Within r2SCAN, orthorhombic Ti₃NbRu₃Co (Amm2) is found to have a density of states within about 0.4 eV of the Fermi energy of 0.454 states/eV per atom, a spin polarisation in the vicinity of the Fermi level of 32.45 % and a largest on-site spin moment of 1.624 Bohr magnetons.

The (101̄0) face of hexagonal Y₃CuGa₂Al₃ (P6̄2m) (thickness t = 6.0 Å) was studied in r2SCAN, where its specific surface energy equals 1.45 J m-2.

Mo incorporated on the Cu sublattice (Mo_Cu) in tetragonal CuBS₂ (I4̄2d) (substitution level 1/10) was studied in HSE06 (remark: doubtful: it includes the strain energy of another functional's geometry), where its substitution energy E_sub equals 3.59 eV.

The (100) surface of UCuSb2 (P4/nmm) (4.3 Å film) was studied in PBEsol, where its vacuum work function equals 4.51 eV.